Calculations on TaMo3S4Se4 (P3m1) (-1% biaxial strain in the (0001) plane) with DFT (LDA) yield a density of states within about 0.4 eV of the Fermi level of 0.221 states/eV per atom.
Calculations on Hf3TiNb2N6 (C2/m) (-1.5% uniaxial strain along [001]) with TPSS yield a density of states within about 0.4 eV of the Fermi level of 0.352 states/eV per atom.
With SCAN, we obtain for orthorhombic Mo3TaAs4 (#36) a density of states within about 0.4 eV of the Fermi level of 0.537 states/eV per atom.
Calculations on NbW2MoS8 (Pmm2) with GFN1-xTB (tight binding) yield a density of states within about 0.4 eV of the Fermi level of 0.294 states/eV per atom.
With DFT-r2SCAN, we obtain for Au9HgSn2 (C2) a density of states within about 0.4 eV of the Fermi level of 0.275 states/eV per atom.
Calculations on hexagonal Mo2WNbSe8 (#187) (uniaxial ε_[1-100] = +1.5%, ε⊥ = 0) with r2SCAN+rVV10 yield a density of states within about 0.4 eV of the Fermi level of 0.219 states/eV per atom.
Calculations on orthorhombic EuSr (#65) with DFT-r2SCAN yield a density of states within about 0.4 eV of the Fermi level of 1.478 states/eV per atom and a largest spin moment on one atom of 7.296 μB.
Calculations on hexagonal InTaScC (#187) with DFT-PBEsol yield a density of states within about 0.4 eV of the Fermi level of 0.373 states/eV per atom.
Calculations on orthorhombic NbVS4 (#51) with DFT-r2SCAN yield a density of states within about 0.4 eV of the Fermi level of 0.535 states/eV per atom.
With AM05, we obtain for orthorhombic ordered Hf0.5Zr0.5NbO4 (#25) (remark: doubtful: the average over energy may be far from the value at the Fermi level itself, and can even change the other way) a density of states within about 0.4 eV of the Fermi level of 0.512 states/eV per atom.
Calculations on cubic Mn2CuS4 (#227) (at 1.5 GPa) with DFT-r2SCAN yield a density of states within about 0.4 eV of the Fermi level of 0.375 states/eV per atom, a spin polarisation near the Fermi level of 89.62 % and a largest spin moment on one atom of 3.637 μB.
With DFT-r2SCAN, we obtain for WMoAl10 (P312) (+1.5% uniaxial strain along [1-100], other dimensions held) a density of states within about 0.4 eV of the Fermi level of 0.171 states/eV per atom, an energy relative to the unstrained cell of 2.722 meV/atom and a uniaxial stress, positive in tension of 3.804 GPa.
With PBE+D3(BJ), we obtain for trigonal MoReS4 (#164) (lattice parameters set to TaMoS4 values) a density of states within about 0.4 eV of the Fermi level of 0.496 states/eV per atom.
With DFT-r2SCAN, we obtain for hexagonal Y5Si3B (#193) (remark: doubtful: the average over energy may be far from the value at the Fermi level itself, and can even change the other way) a density of states within about 0.4 eV of the Fermi level of 0.633 states/eV per atom.
Calculations on monoclinic MoW2Ta (#15) with DFT (LDA) yield a density of states within about 0.4 eV of the Fermi level of 0.451 states/eV per atom.
With DFT-r2SCAN, we obtain for CrNbS4 (Cmmm) (spins ferromagnetic) a density of states within about 0.4 eV of the Fermi level of 0.355 states/eV per atom, a spin polarisation near the Fermi level of 51.32 % and a largest spin moment on one atom of 2.653 μB.
Calculations on trigonal NiCuSe2 (#156) with DFT-PBEsol yield a density of states within about 0.4 eV of the Fermi level of 0.535 states/eV per atom.
With MS2, we obtain for orthorhombic WIr2TaO8 (#35) (lattice parameters set to TaNb2WO8 values) (remark: doubtful) a density of states within about 0.4 eV of the Fermi level of 0.332 states/eV per atom.
With DFT-PBEsol, we obtain for monoclinic Sn3CuAu2 (#12) (ε_biax = +1.5% in the (001) plane) a density of states within about 0.4 eV of the Fermi level of 0.389 states/eV per atom.
With DFT-PBEsol, we obtain for orthorhombic Ni8CoFe3 (#47) (ε_biax = -2.25% in the (100) plane) a density of states within about 0.4 eV of the Fermi level of 0.843 states/eV per atom, a spin polarisation near the Fermi level of -53.54 %, a largest spin moment on one atom of 2.780 μB, an energy relative to the unstrained cell of 10.99 meV/atom and a mean in-plane stress, positive in tension of -7.699 GPa.
With DFT-r2SCAN, we obtain for orthorhombic MnB4 (#71) (ferromagnetic) a density of states within about 0.4 eV of the Fermi level of 0.104 states/eV per atom, a spin polarisation near the Fermi level of -17.31 % and a largest spin moment on one atom of 0.689 μB.
With vdW-DF-cx, we obtain for monoclinic ordered Nb0.5Ta0.5O2 (#14) (at 4 GPa) a density of states within about 0.4 eV of the Fermi level of 0.725 states/eV per atom.
With rVV10, we obtain for trigonal InGaNSb (#156) (at 1 GPa) a density of states within about 0.4 eV of the Fermi level of 0.286 states/eV per atom.
Calculations on monoclinic ReMoTe4 (#12) (-1.2% [010] uniaxial strain) with rev-vdW-DF2 yield a density of states within about 0.4 eV of the Fermi level of 0.386 states/eV per atom and a uniaxial stress, positive in tension of -1.101 GPa.